Computed values

- AlNi4Ca2Si3 (C222), Sb replacing Si (4-fold site), 1 out of 9: r²SCAN density of states within about 0.4 eV of the Fermi level 0.575 states/eV per atom